First-principles data

According to GGA-PBEsol, TaSi2Ge3 (P3m1) has a formation energy of 0.45 eV/atom.
According to GGA-PBE, cadmium(II) sulfide (P63mc) (using the CdSe cell parameters) has a wavenumber of the lowest-lying optical phonon at the Brillouin zone centre (negative if imaginary) of 49.49 cm^-1.